Computed values

Task: estimate the GFN1-xTB (tight binding) result for Si4GeSn3 (space group P2) (+1.2% uniaxial strain along [001]) (remark: without LO-TO splitting).
Answer: highest zone-center phonon frequency 450 cm⁻¹

Q: What does DFT-LDA give for ZnIn2GeO6 (space group R-3, no. 148) (remark: doubtful: it includes the strain energy of another functional's geometry)?
A: The formation energy is -1.86 eV per atom.